DFT-r2SCAN gives orthorhombic P9Sr5 (Fdd2) a Sr 4d partial density of states at the Fermi level per eV per Sr atom of 0.15 and a P 3p partial density of states at the Fermi level per eV per P atom of 0.27. DFT-r2SCAN gives orthorhombic HfPd2Pt (Cmcm) a Hf 5d partial density of states at the Fermi level per eV per Hf atom of 0.21, a Pd 4d partial density of states at the Fermi level per eV per Pd atom of 0.14 and a Pt 5d partial density of states at the Fermi level per eV per Pt atom of 0.12. DFT-r2SCAN gives Ca2Au3Ga4Sb (P-4m2) a Ca 3d partial density of states at the Fermi level per eV per Ca atom of 0.29, an Au 5d partial density of states at the Fermi level per eV per Au atom of 0.076, a Ga 4s partial density of states at the Fermi level per eV per Ga atom of 0.050, a Ga 4p partial density of states at the Fermi level per eV per Ga atom of 0.36, a Sb 5s partial density of states at the Fermi level per eV per Sb atom of 0.053 and a Sb 5p partial density of states at the Fermi level per eV per Sb atom of 0.21. DFT-r2SCAN gives Y2CuGa2Ge (P-6m2) an Y 4d partial density of states at the Fermi level per eV per Y atom of 0.87, a Cu 3d partial density of states at the Fermi level per eV per Cu atom of 0.13, a Ga 4s partial density of states at the Fermi level per eV per Ga atom of 0.024, a Ga 4p partial density of states at the Fermi level per eV per Ga atom of 0.23, a Ge 4s partial density of states at the Fermi level per eV per Ge atom of 0.005 and a Ge 4p partial density of states at the Fermi level per eV per Ge atom of 0.34. DFT-r2SCAN predicts that cubic GaW3 (Pm-3n) has a W 5d partial density of states at the Fermi level per eV per W atom of 0.43, a Ga 4s partial density of states at the Fermi level per eV per Ga atom of 0.012 and a Ga 4p partial density of states at the Fermi level per eV per Ga atom of 0.083. DFT-r2SCAN predicts that Ba2PtO4 (I4/mmm) has a Ba 5d partial density of states at the Fermi level per eV per Ba atom of 0.039, a Pt 5d partial density of states at the Fermi level per eV per Pt atom of 1.35 and an O 2p partial density of states at the Fermi level per eV per O atom of 0.35. DFT-r2SCAN gives orthorhombic Ag9Cu (Cmmm) a Cu 3d partial density of states at the Fermi level per eV per Cu atom of 0.081 and an Ag 4d partial density of states at the Fermi level per eV per Ag atom of 0.041. DFT-r2SCAN gives rhombohedral Co17H3Sm2 (R-3m) a Sm 5d partial density of states at the Fermi level per eV per Sm atom of 0.36, a Co 3d partial density of states at the Fermi level per eV per Co atom of 0.81 and a H 1s partial density of states at the Fermi level per eV per H atom of 0.067. DFT-r2SCAN gives TmS (Fm-3m) a Tm 5d partial density of states at the Fermi level per eV per Tm atom of 0.66 and a S 3p partial density of states at the Fermi level per eV per S atom of 0.075. DFT-r2SCAN gives Sr6Ga2N (P21/c) a Sr 4d partial density of states at the Fermi level per eV per Sr atom of 0.12, a Ga 4s partial density of states at the Fermi level per eV per Ga atom of 0.002, a Ga 4p partial density of states at the Fermi level per eV per Ga atom of 0.35 and a N 2p partial density of states at the Fermi level per eV per N atom of 0.016. DFT-r2SCAN predicts that tetragonal LaNiSi3 (I4mm) has a La 5d partial density of states at the Fermi level per eV per La atom of 0.18, a La 4f partial density of states at the Fermi level per eV per La atom of 0.077, a Ni 3d partial density of states at the Fermi level per eV per Ni atom of 0.17 and a Si 3p partial density of states at the Fermi level per eV per Si atom of 0.14. DFT-r2SCAN gives tetragonal AgMg2Ni (P4/mmm) a Ni 3d partial density of states at the Fermi level per eV per Ni atom of 0.40 and an Ag 4d partial density of states at the Fermi level per eV per Ag atom of 0.030. DFT-r2SCAN predicts that hexagonal Te2Ti6Zn (P-62m) has a Ti 3d partial density of states at the Fermi level per eV per Ti atom of 0.63, a Zn 3d partial density of states at the Fermi level per eV per Zn atom of 0.017, a Te 5s partial density of states at the Fermi level per eV per Te atom of 0.002 and a Te 5p partial density of states at the Fermi level per eV per Te atom of 0.040. DFT-r2SCAN gives Zr3PN6 (Cmc21) a Zr 4d partial density of states at the Fermi level per eV per Zr atom of 0.043, a P 3p partial density of states at the Fermi level per eV per P atom of 0.003 and a N 2p partial density of states at the Fermi level per eV per N atom of 0.15. DFT-r2SCAN predicts that orthorhombic Al4Pt2Sc (Pnma) has a Sc 3d partial density of states at the Fermi level per eV per Sc atom of 0.88, a Pt 5d partial density of states at the Fermi level per eV per Pt atom of 0.17 and an Al 3p partial density of states at the Fermi level per eV per Al atom of 0.34. DFT-r2SCAN predicts that La4Pd3Au (Pmm2) has a La 5d partial density of states at the Fermi level per eV per La atom of 1.05, a La 4f partial density of states at the Fermi level per eV per La atom of 0.11, a Pd 4d partial density of states at the Fermi level per eV per Pd atom of 0.10 and an Au 5d partial density of states at the Fermi level per eV per Au atom of 0.060.